First-principles data

- CrInO3 in Pna21, AFM, alternating (001) planes: PBE+U (remark: doubtful: it includes the strain energy of another functional's geometry) energy relative to the FM-initialized state 6.28 meV per Cr atom
- CrTaN2 in P3m1, treated as non-magnetic: SCAN (remark: doubtful: it includes the strain energy of another functional's geometry) energy relative to the FM-initialized state 325.9 meV per Cr atom